| formula | symmetry | system | functional | result |
|---|---|---|---|---|
| monoclinic TiPdSi2 | P2_1/m, monoclinic | ε_biax = +1.6% in the (100) plane | PBE | volume 15.4 Å³ per atom |
| PdAgAl4 | R-3m | at 7.5 GPa | PBEsol | calculated band gap 0.00 eV |